Simulation summary

Within PBE+D3(BJ), HgZnSe2 [P3m1] (P3m1 ordering, 38% unlike pairs) (remark: doubtful: it includes the strain energy of another functional's geometry) is found to have a ΔEf of -0.36 eV per atom. Within PBE+U, K2Co3Ge5O14 [P-1] is found to have a ΔEf of -1.95 eV per atom.